Calculated properties

When the reaction MoO2(acac)* + H2 → (MoO2(acac)·H2)* (with its H-H bond parted) on amorphous MoO3 with 4.1 OH per nm² (a model of molybdenum's native oxide), carrying the product of O-H* + MoO2(acac)2 → O-MoO2(acac)* + Hacac (1.46 nm² cell, gas at 10 Pa) is calculated with transition-state theory on rev-vdW-DF2//r2SCAN+rVV10 (remark: not checked against measurements; from a constrained structure, not a true saddle; one patch of a glass that a learned potential made; the precursor's own reaction is doubtful; with estimated vibrations), the k_B T² d ln k/dT for the reaction from the adsorbed state at 250 °C is 1.75 eV, the log10 of the surface reaction rate constant relative to the adsorbed state, k in s⁻¹, T = 250 °C is -5.6, the log10(k_−1/s⁻¹) for the reverse step at 250 °C is -2.4 and the log10 γ (γ = reaction probability per collision) at 250 °C is -18.0.

We ran transition-state theory on HSE06-D3(BJ)//r2SCAN+rVV10 on the reaction [C8H17O3P]H* + Hf(NMe2)4 → [C8H17O3P]Hf(NMe2)3* + HNMe2 (Hf(NMe2)4 = tetrakis(dimethylamido)hafnium) at a full inhibitor layer of octylphosphonic acid (bound by OctPO3H2 + OH* → PC8H17O3* + H* + H2O; 5.0 per nm²) on amorphous HfO2 with 6.7 OH per nm² (1.19 nm² cell, gas at 10 Pa) (remark: not checked against measurements; from a constrained structure, not a true saddle; one patch of a glass that a learned potential made; the reference layer relaxed to a lower form; with estimated vibrations) and found that its k_B T² d ln k/dT for the reaction from the adsorbed state at 250 °C is 7.61 eV, its log10 of the surface reaction rate constant relative to the adsorbed state, k in s⁻¹, T = 250 °C is -65.8 and its log10 γ (γ = reaction probability per collision) at 250 °C is -80.2.

When the reaction C8H17S* + H2O → OctSH + OH* at a full inhibitor layer of 1-octanethiol (bound by OctSH → C8H17S* + ½ H2; 5.7 per nm²) on pristine Ru(0001) (surface cell area 1.57 nm², p = 10 Pa) is calculated with transition-state theory on optB88-vdW//r2SCAN+rVV10 (remark: r2SCAN+rVV10 missed its lab check on layers' densities and losses), the k_B T² d ln k/dT for the reaction from the adsorbed state at 250 °C is 1.70 eV, the log10 of the surface reaction rate constant relative to the adsorbed state, k in s⁻¹, T = 250 °C is -4.1, the log10(k_−1/s⁻¹) for the reverse step at 250 °C is 12.6, the Arrhenius activation energy of the gaseous product's desorption step, 250 °C is 1.33 eV, the log10 k in s⁻¹ for the product desorption step at 250 °C is 7.4 and the log10 γ (γ = reaction probability per collision) at 250 °C is -23.5.

We ran transition-state theory on optB88-vdW//r2SCAN+rVV10 on the reaction Si-H* + RuO4 → Si-(RuO4·H)* on α-cristobalite SiO₂(101) (Si-H coverage 4.9 nm⁻²) (surface cell area 1.63 nm², p = 10 Pa) (remark: r2SCAN+rVV10 missed its lab check on sticking probabilities; a lower, reacted state exists) and found that its k_B T² d ln k/dT for the reaction from the adsorbed state at 250 °C is 0.38 eV, its log10 of the surface reaction rate constant relative to the adsorbed state, k in s⁻¹, T = 250 °C is 8.2, its log10(k_−1/s⁻¹) for the reverse step at 250 °C is -14.3 and its log10 γ (γ = reaction probability per collision) at 250 °C is -4.3.

We ran transition-state theory on optB88-vdW//r2SCAN+rVV10 on the reaction TiI4 → TiI3* + I* at a full inhibitor layer of aniline (bound by aniline → C6H6N* + ½ H2; 4.5 per nm²), less one molecule per cell, on bare TiN(100) surface (surface cell area 1.78 nm², p = 10 Pa) (remark: not checked against measurements; from a constrained structure, not a true saddle; the top may be a constrained point on the way into the layer; with estimated vibrations) and found that its k_B T² d ln k/dT for the reaction from the adsorbed state at 400 °C is 0.71 eV, its log10 of the surface reaction rate constant relative to the adsorbed state, k in s⁻¹, T = 400 °C is 6.8, its log10(k_−1/s⁻¹) for the reverse step at 400 °C is 5.0 and its log10 of forward reaction events per site per second at 400 °C, disregarding the reverse reaction is -1.4.

When the reaction ZnEt2 → C4H9Zn* + H* (by C-H scission; ZnEt2 = diethylzinc) at a full inhibitor layer of butanethiol (bound by BuSH → C4H9S* + ½ H2; 5.9 per nm²), less one molecule per cell, on pristine Mo(110) (surface cell area 1.54 nm², p = 10 Pa) is calculated with transition-state theory on r2SCAN+rVV10 (remark: not checked against measurements; from a constrained structure, not a true saddle; other bonds change too; the top may be a constrained point on the way into the layer; with estimated vibrations), the k_B T² d ln k/dT for the reaction from the adsorbed state at 250 °C is 0.04 eV, the log10 A (s⁻¹), reaction from the adsorbed state, 250 °C is 12.1, the log10 of the surface reaction rate constant relative to the adsorbed state, k in s⁻¹, T = 250 °C is 11.7, the log10(k_−1/s⁻¹) for the reverse step at 250 °C is -4.8 and the log10 γ (γ = reaction probability per collision) at 250 °C is -2.8.

We ran transition-state theory on optB88-vdW//r2SCAN+rVV10 on the reaction [C4H9S]* + Ta(NtBu)(NMe2)3 → NMe2* + [C4H9S]Ta(NtBu)(NMe2)2 (Ta(NtBu)(NMe2)3 = (tert-butylimido)tris(dimethylamido)tantalum) at a full inhibitor layer of butanethiol (bound by BuSH → C4H9S* + ½ H2; 6.1 per nm²) on pristine Cu(111) (surface cell area 1.48 nm², p = 10 Pa) (remark: not checked against measurements; a surface atom is drawn up, over an unknown barrier; an inhibitor lifts off the surface, over an unknown barrier; from a constrained structure, not a true saddle; with estimated vibrations) and found that its k_B T² d ln k/dT for the reaction from the adsorbed state at 250 °C is 2.66 eV, its log10 of the surface reaction rate constant relative to the adsorbed state, k in s⁻¹, T = 250 °C is -15.2 and its log10 γ (γ = reaction probability per collision) at 250 °C is -28.2.

We ran transition-state theory on optB88-vdW//r2SCAN+rVV10 on the reaction Ru(tmm)(CO)3 → C7H5O3Ru* + H* (by C-H scission; Ru(tmm)(CO)3 = tricarbonyl(trimethylenemethane)ruthenium) at a full inhibitor layer of aniline (bound by aniline → C6H6N* + ½ H2; 3.4 per nm²), less one molecule per cell, on bare W-terminated (0001) surface of WC (surface cell area 0.88 nm², p = 10 Pa) (remark: not checked against measurements; the layer has a lower form; with estimated vibrations) and found that its k_B T² d ln k/dT for the reaction from the adsorbed state at 250 °C is 0.28 eV, its log10 of the surface reaction rate constant relative to the adsorbed state, k in s⁻¹, T = 250 °C is 10.7, its log10(k_−1/s⁻¹) for the reverse step at 250 °C is 3.7 and its log10 γ (γ = reaction probability per collision) at 250 °C is 0.0.